Simulation summary

crystal & space group & case & theory & remark & result \\
\hline
IrRh2Co4 & C2/m & - & HSE12s & - & density of states within about 0.2 eV of the Fermi level 0.358 states/eV per atom; spin polarisation near the Fermi level -35.24 %; largest spin moment on one atom 2.499 μB \\
monoclinic Pb5S2SeTe2(0 1 0) slab & C2/m & 6.5 Å slab & DFT (LDA) & - & electron affinity 4.36 eV \\
tetragonal Fe2B(1 0 0) slab & I4/mcm & 5.0 Å slab & PBEsol+DMFT & - & largest lasting moment of a d shell in the paramagnet 2.344 μB; largest instantaneous moment of a d shell 2.629 μB \\
orthorhombic ZrI2Cl & Amm2 & - & HSE06+D3(BJ) & doubtful & computed widest gap near the Fermi level 0.830 eV \\
hexagonal La6In2Al & P-62m & - & DFT (PBEsol) & - & formation energy -0.30 eV/atom \\
Sc4TlIn3Se8 & R-3m & - & MACE-MPA-0 (machine-learned potential) & - & bulk modulus 36 GPa \\
monoclinic Ca2Pd2Bi(0 1 0) slab & C2/c & 11.3 Å slab & DFT (PBEsol) & - & computed band gap 0.00 eV \\
SiBiTe3 & - & Sn incorporated on the Bi sublattice in a sheet, on 1 of 6 sublattice sites & DFT (LDA) & doubtful & net spin moment of the cell 0.357 μB; largest spin moment on one atom 0.041 μB \\
orthorhombic TiNi3Si4 & Pmc2_1 & neutral Ni vacancy defect (12-fold site), 32-site supercell, all Δμ = 0 relative to the elemental phases & DFT (PBEsol) & - & formation energy 1.86 eV \\
orthorhombic InGa3N2As2 & Cmm2 & O incorporated on the N sublattice, on 1 of 8 sublattice sites & hybrid DFT (HSE06) & - & substitution energy -2.77 eV \\
rhombohedral Sr4NiO6 & R-3c & Se incorporated on the O sublattice, 8.33% Se substitution & BEEF-vdW & doubtful: the moment doesn't fit the electron count, so bands are partly filled on this k-mesh & computed widest gap near the Fermi level 0.588 eV; computed gap between filled and empty levels 0.000 eV \\
cubic CaYAuAg(1 1 0) slab & F-43m & 10.1 Å slab & DFT (PBEsol) & - & work function 3.09 eV \\